Calculated properties

r²SCAN run on C-doped GaAlAs2 (P-4m2, 3.12% of Ga sites substituted, 3.4×10²⁰ cm⁻³), periodically doped ordered alloy, neutral impurities, r2SCAN cell parameters from before doping, excluding SOC (remark: not checked against measurements) finished: shift on doping of the lowest level into which the conduction band edge splits = -0.831 eV, spectral weight of the lowest level into which the conduction band edge splits = 13 %, shift on doping of the second-lowest level into which the conduction band edge splits = -0.044 eV, spectral weight of the second-lowest level into which the conduction band edge splits = 46 %, shift on doping of the third-lowest level into which the conduction band edge splits = 0.049 eV, spectral weight of the third-lowest level into which the conduction band edge splits = 20 %
TASK on r2SCAN geometries run on Ge (Fd-3m) with Be on 1.56% of the Ge sites (6.8×10²⁰ cm⁻³), periodic array of neutral dopants, at the undoped r2SCAN lattice, no spin-orbit coupling, conduction band edge taken at L (remark: not checked against measurements) finished: shift on doping of the lowest level into which the conduction band edge splits = 0.017 eV, spectral weight of the lowest level into which the conduction band edge splits = 7 %, shift on doping of the second-lowest level into which the conduction band edge splits = 0.070 eV, spectral weight of the second-lowest level into which the conduction band edge splits = 74 %, shift on doping of the third-lowest level into which the conduction band edge splits = 0.299 eV, spectral weight of the third-lowest level into which the conduction band edge splits = 15 %
r2SCAN on r2SCAN+rVV10 geometries run on 2H-WSe2:F (P63/mmc, [F] = 6.7×10²⁰ cm⁻³, 2.08% of Se sites), bulk layered crystal, periodic neutral dopants, undoped r2SCAN+rVV10 lattice, site symmetry m, no SOC (remark: not checked against measurements; another form is close in energy, and other methods may prefer it) finished: shift on doping of the lowest level into which the conduction band edge splits (majority spin) = -0.001 eV, spectral weight of the lowest level into which the conduction band edge splits (majority spin) = 83 %, shift on doping of the second-lowest level into which the conduction band edge splits (majority spin) = 0.194 eV, spectral weight of the second-lowest level into which the conduction band edge splits (majority spin) = 8 %
HSE06 on r2SCAN geometries run on Mn-substituted SiGe (F-43m, Ge-site dopant fraction 6.25%, dopant concentration 1.5×10²¹ cm⁻³), periodically doped ordered alloy, neutral impurities, r2SCAN cell parameters from before doping, excluding SOC (remark: not checked against measurements; its carriers are neither clearly free nor bound) finished: shift on doping of the lowest level into which the conduction band edge splits (minority spin) = -0.063 eV, spectral weight of the lowest level into which the conduction band edge splits (minority spin) = 82 %, shift on doping of the second-lowest level into which the conduction band edge splits (minority spin) = 0.766 eV, spectral weight of the second-lowest level into which the conduction band edge splits (minority spin) = 7 %
TASK on r2SCAN geometries run on Cd-doped GaAlAs2 (P-4m2, 6.25% of Ga sites substituted, 6.8×10²⁰ cm⁻³), periodically doped ordered alloy, neutral impurities, r2SCAN cell parameters from before doping, excluding SOC (remark: not checked against measurements) finished: shift on doping of the lowest level into which the conduction band edge splits = 0.036 eV, spectral weight of the lowest level into which the conduction band edge splits = 49 %, shift on doping of the second-lowest level into which the conduction band edge splits = 0.085 eV, spectral weight of the second-lowest level into which the conduction band edge splits = 33 %, shift on doping of the third-lowest level into which the conduction band edge splits = 0.501 eV, spectral weight of the third-lowest level into which the conduction band edge splits = 10 %
TASK on r2SCAN geometries run on Tl-doped ZnO (P63mc, 1.39% of Zn sites substituted, 5.9×10²⁰ cm⁻³), periodically repeated neutral dopants, lattice constants fixed at the undoped r2SCAN values, no SOC (remark: not checked against measurements; its carriers are neither clearly free nor bound; the conduction band edge is ill-defined) finished: shift on doping of the lowest level into which the conduction band edge splits (majority spin) = -0.703 eV, spectral weight of the lowest level into which the conduction band edge splits (majority spin) = 46 %, shift on doping of the second-lowest level into which the conduction band edge splits (majority spin) = 0.417 eV, spectral weight of the second-lowest level into which the conduction band edge splits (majority spin) = 53 %
r²SCAN run on Bi-doped β-Ga2O3 (C2/m, 4.17% of Ga sites substituted, 1.6×10²¹ cm⁻³), r2SCAN cell dimensions of the dopant-free crystal, periodic neutral dopants on 6-coordinate sites with O ligands, local point group m, spin-orbit effects excluded (remark: not checked against measurements; the conduction band edge is ill-defined) finished: shift on doping of the lowest level into which the conduction band edge splits = -1.875 eV, spectral weight of the lowest level into which the conduction band edge splits = 27 %, shift on doping of the second-lowest level into which the conduction band edge splits = 0.409 eV, spectral weight of the second-lowest level into which the conduction band edge splits = 71 %
r²SCAN run on cubic In2O3 (space group Ia-3) in which Bi replaces 3.12% of the In atoms (9.5×10²⁰ cm⁻³), periodically repeated neutral dopants, site with 6 O neighbors and point symmetry -3, r2SCAN lattice constants of the pristine host, no SOC (remark: not checked against measurements; another form is close in energy, and other methods may prefer it; the conduction band edge is ill-defined) finished: shift on doping of the lowest level into which the conduction band edge splits = -0.956 eV, spectral weight of the lowest level into which the conduction band edge splits = 40 %, shift on doping of the second-lowest level into which the conduction band edge splits = 0.481 eV, spectral weight of the second-lowest level into which the conduction band edge splits = 58 %
TASK on r2SCAN geometries run on 4H-SiC (P63mc) doped with 7.6×10²⁰ cm⁻³ Tl (1.56% of the Si sublattice), periodic supercell, dopant charge state q = 0, h site next to 4 C, undoped r2SCAN cell parameters, site point group 3m, SOC not included (remark: not checked against measurements; another form is close in energy, and other methods may prefer it; its carriers are neither clearly free nor bound) finished: shift on doping of the lowest level into which the conduction band edge splits (minority spin) = 0.020 eV, spectral weight of the lowest level into which the conduction band edge splits (minority spin) = 30 %, shift on doping of the second-lowest level into which the conduction band edge splits (minority spin) = 0.071 eV, spectral weight of the second-lowest level into which the conduction band edge splits (minority spin) = 61 %
LAK on r2SCAN+rVV10 geometries run on 2H-WSe2:Zr (P63/mmc, [Zr] = 6.7×10²⁰ cm⁻³, 4.17% of W sites), layered bulk, neutral dopants in a periodic supercell, undoped r2SCAN+rVV10 lattice parameters, without SOC (remark: not checked against measurements) finished: shift on doping of the lowest level into which the conduction band edge splits = -0.014 eV, spectral weight of the lowest level into which the conduction band edge splits = 36 %, shift on doping of the second-lowest level into which the conduction band edge splits = 0.050 eV, spectral weight of the second-lowest level into which the conduction band edge splits = 31 %, shift on doping of the third-lowest level into which the conduction band edge splits = 0.118 eV, spectral weight of the third-lowest level into which the conduction band edge splits = 28 %
LAK on r2SCAN geometries run on SiGe (F-43m) with Se replacing 3.12% of the Ge atoms (7.3×10²⁰ cm⁻³), periodically doped ordered alloy, neutral impurities, r2SCAN cell parameters from before doping, excluding SOC (remark: not checked against measurements; its carriers are neither clearly free nor bound; the conduction band edge is ill-defined) finished: shift on doping of the lowest level into which the conduction band edge splits = -0.302 eV, spectral weight of the lowest level into which the conduction band edge splits = 44 %, shift on doping of the second-lowest level into which the conduction band edge splits = -0.010 eV, spectral weight of the second-lowest level into which the conduction band edge splits = 23 %, shift on doping of the third-lowest level into which the conduction band edge splits = 0.228 eV, spectral weight of the third-lowest level into which the conduction band edge splits = 31 %
TASK on r2SCAN geometries run on MgZnO2 (Pmc21) with Sb on 6.25% of the Mg sites (1.3×10²¹ cm⁻³), ordered alloy, periodic array of neutral dopants, at the undoped r2SCAN lattice, site symmetry m, no spin-orbit coupling (remark: not checked against measurements; another form is close in energy, and other methods may prefer it) finished: shift on doping of the lowest level into which the conduction band edge splits = -3.121 eV, spectral weight of the lowest level into which the conduction band edge splits = 11 %, shift on doping of the second-lowest level into which the conduction band edge splits = 0.182 eV, spectral weight of the second-lowest level into which the conduction band edge splits = 84 %
r2SCAN on r2SCAN+rVV10 geometries run on Nb_Hf-doped HfS2 (P-3m1) at 4.17% site fraction, 6.2×10²⁰ Nb/cm³, bulk layered crystal, periodic array of neutral dopants, at the undoped r2SCAN+rVV10 lattice, site symmetry 2/m, no spin-orbit coupling (remark: not checked against measurements; another form is close in energy, and other methods may prefer it) finished: shift on doping of the lowest level into which the conduction band edge splits (majority spin) = -0.688 eV, spectral weight of the lowest level into which the conduction band edge splits (majority spin) = 9 %, shift on doping of the second-lowest level into which the conduction band edge splits (majority spin) = -0.263 eV, spectral weight of the second-lowest level into which the conduction band edge splits (majority spin) = 33 %, shift on doping of the third-lowest level into which the conduction band edge splits (majority spin) = 0.070 eV, spectral weight of the third-lowest level into which the conduction band edge splits (majority spin) = 44 %
r²SCAN run on GaSb (F-43m) with O on 3.12% of the Sb sites (5.5×10²⁰ cm⁻³), periodic array of neutral dopants, at the undoped r2SCAN+rVV10 lattice, site symmetry 3m, no spin-orbit coupling (remark: not checked against measurements; another form is close in energy, and other methods may prefer it; its carriers are neither clearly free nor bound; the conduction band edge is ill-defined) finished: shift on doping of the lowest level into which the conduction band edge splits = -0.890 eV, spectral weight of the lowest level into which the conduction band edge splits = 32 %, shift on doping of the second-lowest level into which the conduction band edge splits = 0.101 eV, spectral weight of the second-lowest level into which the conduction band edge splits = 50 %
r²SCAN run on MgZnO2 in space group Pmc2₁ with 3.12% Ge substitution on the Zn sublattice, 6.6×10²⁰ cm⁻³, ordered-alloy crystal, periodically repeated neutral dopant, fixed undoped r2SCAN cell, mirror-only (m) site, no spin–orbit coupling (remark: not checked against measurements; another form is close in energy, and other methods may prefer it; the conduction band edge is ill-defined) finished: shift on doping of the lowest level into which the conduction band edge splits = -1.171 eV, spectral weight of the lowest level into which the conduction band edge splits = 19 %, shift on doping of the second-lowest level into which the conduction band edge splits = 0.232 eV, spectral weight of the second-lowest level into which the conduction band edge splits = 78 %
LAK on r2SCAN geometries run on AlN (P63mc) with Bi on 2.78% of the N sites (1.3×10²¹ cm⁻³), periodic array of neutral dopants, at the undoped r2SCAN lattice, no spin-orbit coupling (remark: not checked against measurements) finished: shift on doping of the lowest level into which the conduction band edge splits = -0.159 eV, spectral weight of the lowest level into which the conduction band edge splits = 82 %, shift on doping of the second-lowest level into which the conduction band edge splits = 1.248 eV, spectral weight of the second-lowest level into which the conduction band edge splits = 9 %